formula, symmetry, system, functional, remark, VBM depth below vacuum [eV], measured
zinc-blende SiGe, F-43m, "(110) surface, 3.9 Å film, hydrogen-capped", PBE, -, 5.03, -
4H-SiC(10-10), -, "10.7 Å slab, dangling bonds saturated with H", PBE+D3, -, 5.00, -
Sb2S3, R-3m, "sheet, 3 layers", PBE+D3(BJ), -, 5.52, -
CdZnS2, -, "(11-20) film, about 8 Å thick (on the ordered crystal's own axes), with Te for the outermost S", SCAN, -, 6.08, -
AgTlSe₂(11-20), R3m, 4.3 Å thick film, PBEsol+D3(BJ), -, 5.54, -
Sn2SeS3, -, "neutral S vacancy in a sheet, 36-atom cell", PBE, doubtful, 5.73, -
delafossite AgInO2, R-3m, "(11-20) surface, 9.8 Å film", PBEsol, -, 5.11, -
In3NPAs, P3m1, "(11-20) surface, 4.0 Å film", PBEsol, -, 5.39, -
TiVO₄(100), Pmn2₁, 5.6 Å thick film, PBE+U, doubtful: the result may owe much to the strain of another method's geometry, 4.98, -
BN, P-6m2, "2D sheet, thickness 1 layer", rSCAN, -, 6.09, -
In3Al2PAs4, R3m, "(11-20) surface, 8.4 Å film", PBE, -, 5.14, -
Al₃P₂As(11-20), P3m1, 5.9 Å thick film, PBEsol, -, 5.50, -
SnSb₂Te₄, R-3m, "2D sheet, thickness 1 layer", HSEsol, -, 5.15, -
alpha-cristobalite SiO₂(001), -, 5.3 Å thick film, HSE06@PBE, -, 9.44, SiO2 (amorphous): ionisation energy 9.4 eV
P₂Te₃(010), Pnma, 5.8 Å thick film, HSE06, -, 5.14, -
ordered Ge₀.₂₅Si₀.₇₅(010), Pmn2₁, "7.8 Å slab, dangling bonds saturated with H", PBEsol, -, 4.71, -